Formula & Case & Method & Remark & Result \\
\hline
interstitial C near the interface of SiO2 on the polar faces of 4H-SiC (model 3) & 1.3 Å into the amorphous SiO2 from interface 1, the Si face, (0001), of 4H-SiC against SiO2, bonded to 1 O + 1 Si at charge +2, bonded to 1 O + 2 Si at charge -2 & HSE06 hybrid DFT & one site in one model; includes a wider rearrangement of the stack; this method missed its lab check; includes rebonding & fixed-geometry -1 → 0 level above the valence-band edge of 4H-SiC 0.72 eV; E$_{relax}$ after vertical transition (-1 → 0) 2.26 eV; mass-weighted distortion ΔQ (0/-1) 9.0 amu^½ Å \\
Si vacancy near the interface of Al$_2$O$_3$ on the (0001) face of 4H-SiC & 4H-SiC(0001) Si face against Al$_2$O$_3$, interface 1, 5.9 Å into the 4H-SiC, 4 C nearest neighbours & HSE06 hybrid DFT & one site in one model; this method missed its lab check & fixed-geometry -1 → -2 level above the valence-band edge of 4H-SiC 2.77 eV; E$_{relax}$ after vertical transition (-1 → -2) 0.35 eV; fixed-geometry -2 → -1 level above the valence-band edge of 4H-SiC 2.05 eV; E$_{relax}$ after vertical transition (-2 → -1) 0.37 eV; mass-weighted distortion ΔQ (-1/-2) 0.9 amu^½ Å \\